4H-ZnS [P63mc] (+1.6% biaxial strain in the (0001) plane, other dimensions held) was studied in GGA-PBE, where its strain energy equals 5.030 meV atom⁻¹ and its avg. in-plane stress (+ = tension) equals 2.442 GPa.
Within GGA-PBE, CaCu5-type LaCo$_{5}$ [P6/mmm] is found to have a net magnetic moment μ of 1.1 μ_B/atom. In the lab, LaCo5 (P6/mmm) shows a saturation moment per atom of 1.18 μB (CaCu5 type).
Within PBE+D3(BJ), hexagonal NiNbS$_{4}$ [P$\bar{6}$m2] (under biaxial strain of -1.2% in the (0001) plane) is found to have a density of electronic states g(E) within roughly 0.2 eV on either side of the Fermi level of 0.569 states/eV per atom, a strain energy of 3.149 meV atom⁻¹ and an avg. in-plane stress (+ = tension) of -2.056 GPa.
A 2D form of titanium disulfide (TiS$_{2}$) was studied in HSE, where its theoretical band gap equals 0.6 eV.